Calculated properties

Q: What does PBE give for Mg$_5$S$_2$Se$_2$Te (space group R3m, rhombohedral)?
A: The effective mass of electrons is 0.22 m₀.

Q: What does RPBE+D3 give for SnGeSi$_2$O$_8$ (space group Cmmm, orthorhombic) ((001) biaxial strain, ε = +0.8%)?
A: The effective mass of electrons is 0.28 m₀.

Q: What does LDA give for nitratine (NaNO$_3$) (space group R$\bar{3}$c, rhombohedral) ((11$\bar{2}$0) biaxial strain, ε = +1.5%)?
A: The effective mass of electrons is 2.40 m₀.

Q: What does PBE give for GeSi$_5$C$_6$ (space group P3m1, trigonal) (+1.5% [11$\bar{2}$0] uniaxial strain)?
A: The effective mass of electrons is 0.41 m₀.

Q: What does PBEsol give for GaScAl$_2$O$_6$ (space group R3, rhombohedral)?
A: The effective mass of electrons is 0.45 m₀.

Task: estimate the PBEsol result for MgZn$_2$O$_3$ (space group Cc, monoclinic) (-1.5% [001] uniaxial strain).
Answer: effective mass of electrons 0.23 m₀

Q: What does revPBE give for YGaAl₂N₄ (yttrium gallium aluminum nitride) (space group P3m1) (at the lattice parameters of InGaAl₂N₄)?
A: The effective mass of electrons is 0.26 m₀.

Q: What does r²SCAN give for Al5GaN6 (space group P31m)?
A: The effective mass of electrons is 0.30 m₀.

Task: estimate the LAK result for LiAgCSe$_3$ (space group Cc, monoclinic).
Answer: effective mass of electrons 1.82 m₀

Q: What does r²SCAN give for pyrochlore-type In$_2$Si$_2$O$_7$?
A: The effective mass of electrons is 0.31 m₀.

Q: What does r²SCAN give for Ba$_2$LaNbO$_6$ (space group C2/m, monoclinic) ((010) biaxial strain, ε = -2.4%) (remark: doubtful)?
A: The effective mass of electrons is 0.82 m₀.

Q: What does PBE give for TiSiO4 (space group Cmmm)?
A: The effective mass of electrons is 0.84 m₀.